Task: estimate the HSE result for the (100) RaFAt surface in P4/nmm, no. 129 (9.6 Å slab).
Answer: calculated smallest direct gap 3.589 eV

Q: What does N12 give for a Ta substitutional on Mg in güggenite (Cu$_{2}$MgO$_{3}$) (site fraction 1/8)?
A: The density of states within about 0.4 eV of the Fermi level is 0.437 states/eV per atom.

Task: estimate the GGA-PBEsol result for FeMoCo16 in C2/m.
Answer: mean distance from Fe to its 12 nearest neighbours 2.479 Å and mean distance from Mo to its 12 nearest neighbours 2.506 Å

Q: What does TASK give for Pd$_{5}$TiSi in P4/mmm, no. 123?
A: The density of states within about 0.4 eV of the Fermi level is 0.520 states/eV per atom.